With vdW-DF, we obtain for HfSn2SiO8 (space group C2) an alloy formation enthalpy from the C2 parent compounds HfSi3O8 and HfSn3O8 of 11.94 meV/atom.